DFT results

An O atom (bonded to 2 Ga and 1 Zn; 2.64 Å from the defect) at interstitial H (charge -1; as a hydroxyl; nearest metals Zn at 2.5 Å, Ga at 2.7 Å, In at 2.9 Å, Ga at 3.3 Å and Ga at 3.6 Å) in a-InGaZnO4 (low density, 5.24 g/cc) was studied in r²SCAN (remark: such values missed their lab check; a learned potential made the glass; metals trap two of the electrons, and in HSE06 such forms are almost never as stable as charge +1; includes a lasting rearrangement of the glass), where its ¹⁷O C_Q equals 3.74 MHz and its asymmetry parameter η of the electric field gradient tensor equals 0.59.